Calculated properties

[HSE06 on r2SCAN geometries] non-crystalline InGaZnO4, O atom (bonded to 1 In, 1 Ga and 1 Zn; 3.33 Å from the defect) at interstitial H (charge -1; as a hydroxyl; nearest metals Ga at 2.3 Å, Ga at 2.5 Å, Zn at 2.8 Å, In at 2.9 Å and In at 3.0 Å) (remark: such values missed their lab check; a learned potential made the glass; it may ionize in a larger cell; metals trap two of the electrons, and in HSE06 such forms are almost never as stable as charge +1; includes a lasting rearrangement of the glass): nuclear quadrupole coupling constant C_Q of ¹⁷O = 5.62 MHz